Computed values

We ran TASK on r²SCAN geometries on ZnO (P63mc) with Y on 1.39% of the Zn sites (5.9×10²⁰ cm⁻³) (periodic array of neutral dopants, at the undoped r2SCAN lattice, no spin-orbit coupling) (remark: the same calculation in HSE06 missed its lab check) and found that its rise of the absorption edge (undoped host with as many electrons in rigid bands) is 0.882 eV, its optical effective mass (undoped host with as many electrons in rigid bands) is 0.398 m_e and its unscreened plasma energy (undoped host with as many electrons in rigid bands) is 1.43 eV.
When an O atom (bonded to 1 In, 1 Ga and 1 Zn; 3.75 Å from the defect) at an O vacancy holding two H (charge +2; as one H on metal and a hydroxyl; the missing O was bonded to 1 In and 2 Ga; nearest metals Ga at 1.9 Å, In at 2.1 Å, Ga at 2.5 Å, In at 3.1 Å and Ga at 3.5 Å) in amorphous indium gallium zinc oxide with an atomic ratio of In:Ga:Zn = 2:3:1 is calculated with r2SCAN meta-GGA (remark: not checked against measurements; a learned potential made the glass; without the cell's charged background, about 0.2 eV higher per unit of positive charge; with the core hole its sign may differ), the initial-state O 1s binding-energy shift (relative to its element's mean in the defect-free film) is -0.09 eV and the initial-state O 1s binding-energy shift (relative to the same atom without the defect) is 0.15 eV.
We ran B2GP-PLYP-D3(BJ)//ωB97X-D3(BJ) on gaseous MnCp(CO)(PH3)⁺ (sextet, cation of: carbonyl(cyclopentadienyl)(phosphine)manganese) (remark: a ground state's spin is unsure) and found that its electronic energy of the quartet relative to the sextet is 0.09 eV.
When a gain peak (mostly the O-H stretch of OH bonded to Al) in the infrared difference spectrum (after less before, reacting groups only, field normal to the surface, 20 cm-1 line width) of the step O-H* + MoO2Cl2 → O-MoO2Cl* + HCl on saturated AlN(10-10) with one Al–OH bond per topmost Al and one N–H bond per topmost N (0.9 nm² supercell) is calculated with r²SCAN+rVV10 (remark: not checked against measurements; the product may have lower forms), the infrared intensity gained (per cell, as that of one line of the same height) is 19 km/mol.
We ran r2SCAN meta-GGA on an extra K atom in amorphous Ti38B25N37 (relaxed from the largest voids, mean over sites) (remark: this method missed its lab check; a learned potential made the glass; other atoms move most in some hops; single hops understate the barrier to diffusion) and found that its barrier of the easiest single hop is 2.59 eV and its solution energy at the easiest hop's saddle (against bulk K) is 5.18 eV.
When the first intermediate in the aqueous cleavage of the Si-O bond of Si(OH)3-OCH3 (a cluster model of deposited SiO2) by H3PO4 (3 further explicit waters, etchant at 1 mol/L, associative path; at this point: adduct) is calculated with ωB97M-V/SMD//B3LYP-D4, the Si-O Wiberg bond order (bond to the leaving group) is 0.61, the intrinsic atomic orbital charge on the central Si is 1.87 e and the intrinsic atomic orbital charge on the leaving O is -0.79 e.
When a Ge vacancy with added H near the interface of pseudomorphic Si0.5Ge0.5 on Si(001) (3.5 Å from interface 1 on the Si0.5Ge0.5 side) is calculated with HSE06 hybrid DFT (remark: one site in one model), the net spin moment (charge state 0) is 1 μB, the length of the H atom's shortest bond, to Si (charge state 0) is 1.490 Å, the intrinsic atomic orbital (IAO) charge of the H atom (charge state 0) is -0.08 e and the largest Hirshfeld spin of one atom, on Si (charge state 0) is 0.45 μB.
We ran PBEsol on HSE06 geometries on a substitutional Pd atom in diamond (C) (charge 0, spin 1, about C3v symmetry, nucleus: C with 4 C at 1.52 to 1.55 Å, 3.87 Å from the atom with the most spin, mean of 3 alike) and found that its isotropic ¹³C hyperfine coupling a is 9.26 MHz, its axial ¹³C hyperfine coupling b (A∥ = a + 2b) is 1.14 MHz and its net spin on the atom (in its Voronoi cell) is 0.018 electrons.